Calculated properties

Zn3Cu2Zr (P6/mmm) / r2SCAN / V/N: 14 Å³ per atom